Q: What does DFT-PBEsol give for a thin (11-20)-oriented layer of Sm2CN2O2 (about 10 Å thick, with yttrium in place of the outermost samarium)?
A: The net magnetic moment μ is 0.86 μB per atom.

Task: estimate the DFT-PBEsol result for the (001) VNbO4 surface in No. 88 (5.1 Å slab).
Answer: net magnetic moment μ 0.33 μB per atom